{"compound": "tetragonal CeSnO4", "space_group": "P4/mmm, No. 123", "system": "superlattice period 1 + 1", "method": "HSE06", "remark": "doubtful", "directional harmonic mean hole mass ⟨1/m_h*⟩⁻¹ [m_0]": 0.847}
{"compound": "Ba2SrIn3Sn3H3", "space_group": "R3", "method": "r2SCAN", "directional harmonic mean hole mass ⟨1/m_h*⟩⁻¹ [m_0]": 0.083, "highest zone-center phonon frequency of the computed cell [cm-1]": 1100, "ΔH_mix relative to BaInSnH (P3m1) and SrInSnH (P3m1) [meV atom⁻¹]": 0.336}
{"compound": "monoclinic Tl2MoO2S2", "space_group": "C2/c, No. 15", "method": "r2SCAN", "directional harmonic mean hole mass ⟨1/m_h*⟩⁻¹ [m_0]": 1.025}
{"compound": "KMgAsCl6", "space_group": "P312", "method": "PBEsol+D3", "remark": "doubtful", "directional harmonic mean hole mass ⟨1/m_h*⟩⁻¹ [m_0]": 7.003}
{"compound": "orthorhombic YIn2AlN4", "space_group": "Pmm2, No. 25", "method": "PBEsol", "directional harmonic mean hole mass ⟨1/m_h*⟩⁻¹ [m_0]": 1.789, "shear modulus (VRH average) [GPa]": 47.96, "Young's modulus (Voigt–Reuss–Hill average) [GPa]": 128.7, "highest zone-center phonon frequency of the computed cell [cm-1]": 676.7, "ν_VRH": 0.342, "polycrystalline longitudinal elastic wave velocity v_l [km/s]": 5.894}
{"compound": "MgBeGe2As4", "space_group": "I-4", "method": "PBEsol", "directional harmonic mean hole mass ⟨1/m_h*⟩⁻¹ [m_0]": 0.159, "shear modulus (VRH average) [GPa]": 34.60, "Young's modulus (Voigt–Reuss–Hill average) [GPa]": 88.15, "elastic modulus C11 [GPa]": 95.00, "elastic modulus C12 [GPa]": 48.88, "elastic modulus C13 [GPa]": 49.04}
{"compound": "orthorhombic Mg2ZrO4", "space_group": "Pbam, No. 55", "method": "PBEsol", "directional harmonic mean hole mass ⟨1/m_h*⟩⁻¹ [m_0]": 0.894, "shear modulus (VRH average) [GPa]": 77.52, "Young's modulus (Voigt–Reuss–Hill average) [GPa]": 196.5, "ν_VRH": 0.268, "polycrystalline longitudinal elastic wave velocity v_l [km/s]": 7.594}
{"compound": "trigonal ordered Hg0.5Zn0.5S", "space_group": "P3m1, No. 156", "method": "MS2", "directional harmonic mean hole mass ⟨1/m_h*⟩⁻¹ [m_0]": 0.262}
{"compound": "tetragonal Cs2PbCl4Br2", "space_group": "I4/mmm, No. 139", "method": "MS-PBEl", "remark": "doubtful", "directional harmonic mean hole mass ⟨1/m_h*⟩⁻¹ [m_0]": 2.157}
{"compound": "monoclinic ordered Zn0.5Hg0.5S0.5Se0.5", "space_group": "Cc, No. 9", "method": "r2SCAN", "directional harmonic mean hole mass ⟨1/m_h*⟩⁻¹ [m_0]": 0.183, "highest zone-center phonon frequency of the computed cell [cm-1]": 304.5, "ΔH_mix relative to Hg2SSe (I-42d) and Zn2SSe (I-42d) [meV atom⁻¹]": 5.977}
{"compound": "triclinic H2AlCl5", "space_group": "P1, No. 1", "method": "rVV10", "remark": "doubtful", "directional harmonic mean hole mass ⟨1/m_h*⟩⁻¹ [m_0]": 4.345}
{"compound": "rhombohedral ordered Hg0.25Mg0.75Te0.75Se0.25", "space_group": "R3m, No. 160", "method": "PBEsol", "directional harmonic mean hole mass ⟨1/m_h*⟩⁻¹ [m_0]": 0.282, "shear modulus (VRH average) [GPa]": 12.61, "Young's modulus (Voigt–Reuss–Hill average) [GPa]": 34.04, "highest zone-center phonon frequency of the computed cell [cm-1]": 283.5, "ΔH_mix relative to HgMg3Se4 (P-43m) and HgMg3Te4 (P-43m) [meV atom⁻¹]": 8.468, "ν_VRH": 0.350}
{"compound": "rhombohedral CoIr3Sb4Te4", "space_group": "R3, No. 146", "method": "r2SCAN", "directional harmonic mean hole mass ⟨1/m_h*⟩⁻¹ [m_0]": 0.286, "highest zone-center phonon frequency of the computed cell [cm-1]": 234.5, "ΔH_mix relative to IrSbTe (P213) and CoSbTe (P213) [meV atom⁻¹]": 5.962}
{"compound": "RbAlC2O6", "space_group": "R-3", "method": "r2SCAN", "remark": "doubtful", "directional harmonic mean hole mass ⟨1/m_h*⟩⁻¹ [m_0]": 4.152}
{"compound": "rhombohedral InAl6Sb7", "space_group": "R3m, No. 160", "method": "r2SCAN", "directional harmonic mean hole mass ⟨1/m_h*⟩⁻¹ [m_0]": 0.236, "shear modulus (VRH average) [GPa]": 30.77, "Young's modulus (Voigt–Reuss–Hill average) [GPa]": 77.53, "elastic modulus C11 [GPa]": 99.98, "elastic modulus C12 [GPa]": 33.36}
{"compound": "tetragonal BeOsGe", "space_group": "I4mm, No. 107", "method": "LDA", "remark": "doubtful", "directional harmonic mean hole mass ⟨1/m_h*⟩⁻¹ [m_0]": 0.179}
{"compound": "rhombohedral Ga4AlBN6", "space_group": "R3, No. 146", "method": "mBEEF", "directional harmonic mean hole mass ⟨1/m_h*⟩⁻¹ [m_0]": 0.774}
{"compound": "monoclinic KNO2", "space_group": "C2, No. 5", "method": "PBEsol", "remark": "doubtful", "directional harmonic mean hole mass ⟨1/m_h*⟩⁻¹ [m_0]": 5.952}
{"compound": "Cs4Ag2TaNbSe8", "space_group": "F222", "method": "rev-vdW-DF2", "directional harmonic mean hole mass ⟨1/m_h*⟩⁻¹ [m_0]": 1.364}
{"compound": "trigonal Cd4Zn2STe5", "space_group": "P3m1, No. 156", "method": "r2SCAN", "directional harmonic mean hole mass ⟨1/m_h*⟩⁻¹ [m_0]": 0.257}
{"compound": "tetragonal ordered Rb1.5K0.5S", "space_group": "P-4m2, No. 115", "method": "TASK", "directional harmonic mean hole mass ⟨1/m_h*⟩⁻¹ [m_0]": 3.372}
{"compound": "monoclinic ordered Zn0.5Cd0.5AlAsO", "space_group": "P21, No. 4", "method": "r2SCAN", "directional harmonic mean hole mass ⟨1/m_h*⟩⁻¹ [m_0]": 0.631, "highest zone-center phonon frequency of the computed cell [cm-1]": 677.3, "ΔH_mix relative to ZnAlAsO (Pca21) and CdAlAsO (Pca21) [meV atom⁻¹]": -3.965}
{"compound": "monoclinic AgGaSO5", "space_group": "C2/c, No. 15", "method": "r2SCAN-L", "directional harmonic mean hole mass ⟨1/m_h*⟩⁻¹ [m_0]": 3.601}
{"compound": "rhombohedral NaLi2As", "space_group": "R3m, No. 160", "method": "TASK", "remark": "doubtful", "directional harmonic mean hole mass ⟨1/m_h*⟩⁻¹ [m_0]": 0.509}